Simulation summary

Crystal & Symmetry & Method & Bulk modulus B [GPa] \\
\hline
AlSiCN & #29 & r²SCAN & 218 \\